First-principles data

When gaseous Ti2(OiPr)6Cl2 (from the crystal with space group P43212, 4 formula units per primitive cell) is calculated with rev-vdW-DF2, the total dipole moment is 4.42 D, the harmonic wavenumber of the lowest-frequency vibrational mode is 15 1/cm, the mean r(Ti–Cl) is 2.302 angstrom, the mean r(Ti–O) is 1.913 angstrom and the mean bridged Ti-Ti distance is 3.245 Å.
We ran PBE0-D3(BJ) on gaseous MoH2Cp2 and found that its permanent electric dipole moment is 1.26 D, its ε_HOMO is -4.93 eV, its calculated energy gap between the HOMO and LUMO is 4.60 eV, its ZPVE is 487.4 kJ/mol and its standard molar entropy at 298 K is 386 J/(mol K).